formula  space group  case  theory  remark  E_f [eV]
Ru4Ge3Si  R3  neutral point defect Vac_Ru (next to 6 Ge, 6 Ru and 1 Si), relative to the pure elements, supercell of 32 atoms  PET-OMAD-S (machine-learned potential)  -  0.70
AlScN2  P4/mmm  neutral point defect Vac_Sc, relative to the pure elements, supercell of 32 atoms  r2SCAN  -  9.82
rutile HfO2  P42/mnm  neutral point defect H_i, 24-site supercell, μ_O at the O-rich limit  r2SCAN  doubtful: it includes the strain energy of another functional's geometry  2.83
AlGa3In4N8  P-4  neutral point defect Vac_Ga (site 2 of 2), relative to the pure elements, supercell of 32 atoms  PET-OMat-S+D3(BJ) (machine-learned potential)  -  6.91